triclinic In2AlGa3Se6 (P-1), P-1 ordering, 40% unlike pairs / rev-vdW-DF2 / electron band mass 0.18 mₑ
monoclinic AuSbTe (C2/c) / r2SCAN (remark: doubtful) / electron band mass 0.15 mₑ